DFT results

According to transition-state theory on ωB97M-V//r²SCAN+rVV10, the reaction O-H* + Hf(MeCp)2Me2 → O-Hf(MeCp)2Me* + CH4 (Hf(MeCp)2Me2 = dimethylbis(methylcyclopentadienyl)hafnium) at a full inhibitor layer of acetylacetone (enol) (bound by Hacac + OH* → C5H7O2* + H2O; 3.3 per nm²), less one molecule per cell, on amorphous HfO₂ with 6.7 OH/nm² (1.19 nm² periodic slab, gas held at 10 Pa) (remark: not checked against measurements; a surface atom is drawn up, over an unknown barrier; one patch of a glass that a learned potential made; with estimated vibrations) has an Arrhenius activation energy for product desorption into the gas phase at 250 °C of 0.04 eV and a log10 of the desorption rate constant of the gaseous product in s⁻¹ at 250 °C of 12.6.

At the transition-state theory on rev-vdW-DF2//r²SCAN+rVV10 level, the reaction Si(OH)(OtBu)3 → C12H27O4Si* + H* (by O-H scission; Si(OH)(OtBu)3 = tris(tert-butoxy)(hydroxy)silane) at a full inhibitor layer of (dimethylamino)trimethylsilane (bound by SiMe3(NMe2) → SiC5H14N* + ½ H2; 1.9 per nm²), less one molecule per cell, on Ru(0001) (clean surface) (1.57 nm² periodic slab, gas held at 10 Pa) (remark: not checked against measurements; an unconfirmed saddle; assumes that the H is carried off; with estimated vibrations) shows a log10 of the site-normalised net rate (s⁻¹) at 150 °C, parallel reactions not considered of 4.2, a log10 of the site-normalised net rate (s⁻¹) at 250 °C, parallel reactions not considered of 4.0 and a log10 of the site-normalised net rate (s⁻¹) at 350 °C, parallel reactions not considered of 3.5.

At the optB88-vdW//r²SCAN+rVV10 level, H2O adsorbed on a full inhibitor layer of octylphosphonic acid (bound by OctPO3H2 + OH* → PC8H18O3* + H2O; 4.1 per nm²) on amorphous SiO₂ with 4.1 OH/nm² (A = 1.45 nm² per cell) (remark: r2SCAN+rVV10 missed its lab check on layers' densities and losses; one patch of a glass that a learned potential made; the reference surface relaxed to a lower form; the slab has a lower form) shows a molecular adsorption energy (negative if bound) of -0.91 eV.

According to r²SCAN+rVV10, the reaction C2H2N3* + H2 → triazole + H* at a full inhibitor layer of 1,2,4-triazole (bound by triazole → C2H2N3* + ½ H2; 5.6 per nm²) on bare TiN(100) (1.78 nm² cell) (remark: this method missed its lab check on layers' densities and losses; a higher saddle may lie on the way; the top comes before the co-reactant splits) has an activation barrier from the adsorbed state of 1.15 eV and a transition-state energy relative to the separated reactants of 1.09 eV.